DFT results

When Ti2Fe2Ir2SnAl in No. 115 (-3% uniaxial deformation along [110]) is calculated with r²SCAN, the a is 4.186 angstrom, the c-axis length is 6.378 angstrom, the crystallographic density Dx is 10.96 g cm⁻³, the avg. NN distance rNN is 2.606 angstrom, the shortest center-to-vertex distance in the Fe coordination polyhedron is 2.596 angstrom and the d_max from Fe to its first coordination shell is 3.332 angstrom.

When Ni7Ge in No. 225 is calculated with PBEsol+DMFT, the largest lasting magnetic moment of any d shell in the paramagnetic regime is 0.283 μB, the largest instantaneous d-shell magnetic moment is 1.044 μB and the quasiparticle mass enhancement is 1.960.